Simulation summary

Q: What does r²SCAN ΔSCF on r²SCAN+rVV10 geometries give for a surface Pt atom (bonded to 9 Pt, and to C of the adsorbate; 0.1 Å above the adsorbate-free surface's top heavy atom; one of 3 alike) beside the adsorbed product of the step Pt(MeCp)Me3 → C9H15Pt* + H* (Pt(MeCp)Me3 dissociates at a C-H bond of the ring's methyl) on bare Pt(111) (coverage 0.94 per nm²) (remark: its lab check passed, but had no case like this; the program warned about the relaxation's electronic state; the product may have lower forms)?
A: The BE(Pt 4f7/2) relative to the Fermi edge with single-line experimental calibration is 71.08 eV, the EB(Pt 4f7/2) − EB(substrate Pt 4f7/2) is 0.02 eV, the Pt 4f7/2 XPS shift due to initial-state effects, measured from the substrate's own peak is -0.14 eV and the Pt 4f7/2 XPS shift due to final-state effects, measured from the substrate's own peak is 0.16 eV.